DFT results

We ran DFT (LDA) on SrHfO3 (perovskite, 8 f.u. cell, 1 Ce in place of Hf) (P-1, fully optimized at zero pressure, pseudocubic axes ordered a ≤ b ≤ c, single-domain fixed-cell response at 0 K) (remark: not checked against measurements) and found that its permittivity between fields of ±1 MV/cm (along a) is 32.3, its polarization induced by 1 MV/cm (along a) is 2.77 μC/cm² and its energy density stored at 1 MV/cm (along a) is 1.38 J/cm³.
When rutile TiO2 with 1 Ti replaced by Lu and 1 by Ta in a supercell of 16 formula units (lowest-energy ordering found, stress-free Cm structure, ideal rutile setting with a ≤ b, clamped single-domain response at 0 K) is calculated with r2SCAN+rVV10 with PBEsol's Born charges and ε∞ (remark: this method missed its lab check; the rutile cell can't hold a distortion that may lower it; functionals disagree on how polar it is; the cell is polar, so this may be a frozen ferroelectric's response; undoped rutile TiO2 comes out much too soft), the permittivity between fields of ±1 MV/cm (along b) is 212, the polarization induced by 1 MV/cm (along b, in the stiffer sense) is 18.35 μC/cm², the energy density stored at 1 MV/cm (along b, in the stiffer sense) is 7.27 J/cm³, the polarization induced by 1 MV/cm (along b, in the softer sense) is 19.05 μC/cm² and the energy density stored at 1 MV/cm (along b, in the softer sense) is 7.80 J/cm³.
When a (110)-oriented SrZrO3/BaZrO3 perovskite superlattice (1/1 stacking of cation planes, stress-free, space group P42/nmc, pseudocubic axes a ≤ b, single domain, 0 K, fixed strain) is calculated with DFT-PBEsol (remark: not checked against measurements; functionals disagree on whether it's polar; its symmetry isn't settled), the permittivity between fields of ±1 MV/cm (normal to the layers) is 48.7, the polarization induced by 1 MV/cm (normal to the layers) is 4.22 μC/cm² and the energy density stored at 1 MV/cm (normal to the layers) is 2.09 J/cm³.
When a (001) superlattice of perovskite BaTiO3 and CaTiO3 (1 and 1 cation planes in turn, stress-free, space group Pmm2, pseudocubic axes a ≤ b, single domain at 0 K and fixed strain) is calculated with r2SCAN+rVV10 with PBEsol's Born charges and ε∞ (remark: this method missed its lab check; the cell is polar, so this may be a frozen ferroelectric's response), the permittivity between fields of ±1 MV/cm (normal to the layers) is 115, the polarization induced by 1 MV/cm (normal to the layers) is 10.08 μC/cm² and the energy density stored at 1 MV/cm (normal to the layers) is 4.71 J/cm³.
We ran DFT (LDA) on rock-salt SrO with 4 Be for Sr in 16 formula units (one quasi-random cell, stress-free, space group P1, pseudocubic axes a ≤ b ≤ c, single domain at 0 K and fixed strain) (remark: not checked against measurements) and found that its permittivity between fields of ±1 MV/cm (along b) is 12.9, its polarization induced by 1 MV/cm (along b) is 1.05 μC/cm² and its energy density stored at 1 MV/cm (along b) is 0.53 J/cm³.
When anatase TiO2 co-doped with 3 Ta and 1 Li on Ti sites per 16 formula units (best (lowest-energy) configuration found, stress-free, Pmm2, ideal anatase a- and b-axes with a ≤ b, single domain at 0 K, constant-strain (clamped)) is calculated with r2SCAN+rVV10 with PBEsol's Born charges and ε∞ (remark: this method missed its lab check), the permittivity between fields of ±1 MV/cm (along b) is 73.1, the polarization induced by 1 MV/cm (along b) is 6.39 μC/cm² and the energy density stored at 1 MV/cm (along b) is 2.98 J/cm³.
We ran r2SCAN+rVV10 with PBEsol's Born charges and ε∞ on perovskite NaTaO3 ((111) film at -2% biaxial strain, space group P21/c, pseudocubic axes a ≤ b ≤ c, single domain at 0 K and fixed strain) (remark: this method missed its lab check; the soft mode is very sensitive to the pseudopotentials) and found that its permittivity between fields of ±1 MV/cm (normal to the film) is 109, its polarization induced by 1 MV/cm (normal to the film) is 9.54 μC/cm² and its energy density stored at 1 MV/cm (normal to the film) is 4.72 J/cm³.
We ran DFT-PBEsol on a (111) superlattice of perovskite CaTiO3 and CaZrO3 (1 and 1 cation planes in turn, stress-free, space group P21/c, pseudocubic axes a ≤ b ≤ c, single domain at 0 K and fixed strain) (remark: the same calculation in r2SCAN+rVV10 missed its lab check; r2SCAN+rVV10 overestimates undoped CaTiO3's permittivity) and found that its permittivity between fields of ±1 MV/cm (normal to the layers) is 60.8, its polarization induced by 1 MV/cm (normal to the layers) is 5.29 μC/cm² and its energy density stored at 1 MV/cm (normal to the layers) is 2.63 J/cm³.